DFT results

formula	space group	theory	dNN(C–H) [angstrom]	dNN(C–F) [angstrom]	C–C nearest-neighbor distance [angstrom]
C20H14F2	P2_1/c	r²SCAN+rVV10	1.08	1.36	1.37